First-principles data

According to RPBE, Al2O3 in R-3c (corundum-type structure, in shear on (0001) along [-1100], other stresses relaxed) has a true shear stress (at 1.4% shear strain) of 1.68 GPa, a true shear stress (at 3.5% shear strain) of 4.19 GPa, a true shear stress (at 7% shear strain) of 8.25 GPa, a true shear stress (at 10.5% shear strain) of 11.9 GPa, a true shear stress (at 14% shear strain) of 14.9 GPa and a true shear stress (at 17.5% shear strain) of 16.9 GPa.
According to RPBE, hexagonal ZrB₂ in P6/mmm (AlB2-type structure, in shear on (11-22) along [11-2-3], other stresses relaxed) has a true shear stress (at 1.4% shear strain) of 2.48 GPa, a true shear stress (at 3.5% shear strain) of 6.18 GPa, a true shear stress (at 7% shear strain) of 12.1 GPa, a true shear stress (at 10.5% shear strain) of 17.7 GPa, a true shear stress (at 14% shear strain) of 23.0 GPa and a true shear stress (at 17.5% shear strain) of 28.2 GPa.